BaAuMg$_{2}$Si [No. 107] (lattice fixed to that of BaAuIn$_{2}$Si) was studied in r²SCAN, where its room-temperature resistivity equals 20.4 uOhm cm.
In$_{4}$Al$_{2}$PSb$_{5}$ [No. 156] was studied in PET-OMat-S (machine-learned potential) (remark: without LO-TO splitting), where its highest optical phonon frequency at Γ equals 309 1/cm.
Within LDA, hexagonal lithium peroxide [No. 194] (-0.8% (0001) biaxial strain) is found to have a ΔE vs. the undeformed cell of 0.769 meV per atom and an avg. in-plane stress (+ = tension) of -1.995 GPa.
Within HSE, Ga$_{7}$N$_{3}$As$_{4}$ [No. 146] is found to have a V/N of 17.0 Å³ per atom.
Within GGA-PBEsol, Ca2Mg2Se3S [Amm2] is found to have a V/N of 24.3 Å³ per atom.
In$_{2}$Ga$_{3}$NAs$_{4}$ [No. 160] ((0001)-plane biaxial strain: +3%, cell clamped out of plane) was studied in HSE, where its ΔE vs. the undeformed cell equals 21.32 meV per atom and its avg. in-plane stress (+ = tension) equals 4.741 GPa.
magnesium gallate [No. 63] was studied in HSE, where its calculated E$_{g}$ equals 4.67 eV.
Within r²SCAN, NaScO$_{2}$ [No. 194] is found to have a density ρ of 3.534 g cm⁻³, an average nearest-neighbour interatomic distance of 2.206 angstrom, a cell parameter a of 3.149 angstrom, a unit-cell parameter c of 10.94 angstrom and a ⟨d⟩ from the Sc site to its 6 NNs of 2.128 angstrom.